Simulation summary

When trigonal SbF2 (P-3) (start: HSE06) is calculated with G0W0@HSE06 with spin-orbit coupling, the margin of the class by G0W0 is 0.44 eV.
We ran G0W0@HSE06 with spin-orbit coupling on trigonal PoSe3 (P-3m1) (start: HSE06) and found that its margin of the class by G0W0 is 0.07 eV and its inversion energy by G0W0 (negative if inverted) is -0.07 eV.
When hexagonal RaHfSe3 (P6_3/mmc) (start: HSE06) is calculated with G0W0@HSE06 with spin-orbit coupling, the margin of the class by G0W0 is 0.75 eV and the inversion energy by G0W0 (negative if inverted) is 0.75 eV.
When rhombohedral bismuth(III) selenide (R-3m) (start: HSE06) is calculated with G0W0@HSE06 with spin-orbit coupling, the margin of the class by G0W0 is 0.09 eV and the inversion energy by G0W0 (negative if inverted) is -0.09 eV.
When cubic Co3Ge7 (Im-3m) (start: HSE06) is calculated with G0W0@HSE06 with spin-orbit coupling, the margin of the class by G0W0 is 0.09 eV and the inversion energy by G0W0 (negative if inverted) is 0.09 eV.
When trigonal diindium tritelluride (P-3m1) (start: HSE06) is calculated with G0W0@HSE06 with spin-orbit coupling, the margin of the class by G0W0 is 0.71 eV and the inversion energy by G0W0 (negative if inverted) is 0.71 eV.
We ran G0W0@HSE06 with spin-orbit coupling on Ru3Sn4Sb3 (Im-3m) (start: HSE06) and found that its margin of the class by G0W0 is 0.90 eV and its inversion energy by G0W0 (negative if inverted) is 0.90 eV.